Simulation summary

baddeleyite (ZrO₂), Mn on the Zr site, charge -1, spin 2, about C1 symmetry, nucleus: O with 1 Mn at 1.89 Å and 2 Zr at 2.06 to 2.15 Å, 1.89 Å from the atom with the most spin; HSE06; isotropic part of the ¹⁷O hyperfine tensor 1.38 MHz; ¹⁷O anisotropic hfi parameter (A∥ − a)/2 2.22 MHz; ¹⁷O nuclear quadrupole coupling e²Qq/h -3.26 MHz; EFG asymmetry (V_xx − V_yy)/V_zz 0.26; net spin within the atom's Voronoi cell 0.007 electrons; integrated s spin density inside the atomic PAW sphere -0.001 electrons
α-Al₂O₃ [R3̄c, No. 167], defect pair of an Al monovacancy and Zn on the Al site, charge -1, spin 3/2, about C1 symmetry, nucleus: O with 2 Al at 1.85 to 1.91 Å and 1 Zn at 2.14 Å, 3.12 Å from the atom with the most spin; HSE06 (remark: the ground state is unsure); isotropic part of the ¹⁷O hyperfine tensor -15.9 MHz; ¹⁷O anisotropic hfi parameter (A∥ − a)/2 -38.6 MHz; ¹⁷O nuclear quadrupole coupling e²Qq/h -13.9 MHz; EFG asymmetry (V_xx − V_yy)/V_zz 0.38; net spin within the atom's Voronoi cell 0.761 electrons; integrated s spin density inside the atomic PAW sphere 0.012 electrons
monoclinic HfO₂ [P2₁/c, No. 14], defect pair of Mg on the Hf site and C on the O site, charge +1, spin 1/2, on the O site with 3 Hf at a mean 2.08 Å, about C1 symmetry, nucleus: O with 3 Hf at 2.08 to 2.23 Å and 1 Mg at 2.10 Å, 3.12 Å from the atom with the most spin; DD-PBE0 on HSE06 geometries; isotropic part of the ¹⁷O hyperfine tensor -13.7 MHz; ¹⁷O anisotropic hfi parameter (A∥ − a)/2 -3.31 MHz; ¹⁷O nuclear quadrupole coupling e²Qq/h 1.46 MHz; net spin within the atom's Voronoi cell 0.024 electrons